Calculated properties

Calculations on the gas-phase oxidative addition MoCp(CO)(NO) + CH3CH2I → Mo(C2H5)CpI(CO)(NO) with ωB97X-D3(BJ) (ωB97X-V for some structures) yield an entropy change from separated reactants to the transition state on the singlet potential energy surface at 298 K and 1 bar of -185.5 J/(mol K) and a vibrational zero-point component of Δ‡H on the singlet PES referenced to the separated reactants of 0.4 kJ/mol.
With HSE06 on r2SCAN geometries, we obtain for an O atom (bonded to 1 In, 1 Ga and 2 Zn; 3.05 Å from the defect) at interstitial H (charge -1; as H on metal; nearest metals Zn at 1.7 Å, Zn at 1.7 Å, In at 2.8 Å, Ga at 3.0 Å and Zn at 3.4 Å) in amorphous phase of In-Ga-Zn-O with 1:1:4 cation stoichiometry (remark: such values missed their lab check; a learned potential made the glass; usually not the lowest form at this charge) a NQCC C_Q for ¹⁷O of 2.02 MHz.
With one-shot HSE06 on r2SCAN+rVV10 orbitals and geometries, we obtain for a t-HfO$_{2}$ (101) slab in vacuum (P42/nmc, 8 cation layers) (hkl in the 3.6 × 3.6 × 5.2 Å cell setting, O → 2 F substitution at a coverage of 4 per 45 Å² on each surface) (remark: not checked against measurements; it may have no barrier to the lower form; only metastable; the k-mesh can miss a band edge) an E$_{vac}$ − E$_{VBM}$ at the surface with the higher E$_{vac}$ of 9.00 eV, an ionisation energy on the lower-vacuum-level side of 8.85 eV, an electron affinity of the surface with the higher vacuum level of 3.03 eV, an electron affinity E$_{ea}$ of the termination with the lower vacuum energy of 2.87 eV and a calculated band gap (counting any surface states) of 5.98 eV.
Calculations on the gas-phase reaction VCl3(OtBu) → VCl3 + OtBu with a collision-limit estimate on PBE0-D3(BJ) (remark: not checked against measurements) yield a log10 of an upper bound on the high-pressure rate constant in s⁻¹ at 200 °C of -15.8, a log10 of an upper bound on the high-pressure rate constant in s⁻¹ at 300 °C of -9.6 and a log10 of an upper bound on the high-pressure rate constant in s⁻¹ at 400 °C of -5.3.